Simulation summary

rutile TiO2 (space group P42/mnm), V_{O} center, charge 0, spin 1, about C1 symmetry, nucleus: O with 3 Ti at 1.88 to 2.03 Å, 2.03 Å from the atom with the most spin
functional: PBEsol on HSE06 geometries
remark: the sign means little, as η is near 1
quadrupole coupling eQVzz/h of ¹⁷O: -1.15 MHz

α-quartz SiO2, Pt_{i} center, charge -1, spin 1/2, about C1 symmetry, nucleus: O with 2 Si at 1.61 to 1.72 Å, 2.84 Å from the atom with the most spin
functional: r2SCAN on HSE06 geometries
remark: this charge is never the stable one
quadrupole coupling eQVzz/h of ¹⁷O: -4.02 MHz
net spin on the atom (in its Voronoi cell): 0.044 electrons

α-Al2O3 (space group R-3c), vacancy of O, charge +1, spin 1/2, about C2 symmetry, nucleus: O with 4 Al at 1.84 to 1.99 Å, 1.84 Å from the atom with the most spin, mean of 2 alike
functional: r2SCAN on HSE06 geometries
quadrupole coupling eQVzz/h of ¹⁷O: 2.44 MHz
net spin on the atom (in its Voronoi cell): 0.015 electrons

monoclinic HfO2 (space group P21/c), V_{Hf}–V_{O} complex, charge -3, spin 1/2, on the O site with 3 Hf at a mean 2.08 Å, about C1 symmetry, nucleus: O with 4 Hf at 2.15 to 2.23 Å, 2.23 Å from the atom with the most spin
functional: r2SCAN on HSE06 geometries
remark: the sign means little, as η is near 1
quadrupole coupling eQVzz/h of ¹⁷O: -0.61 MHz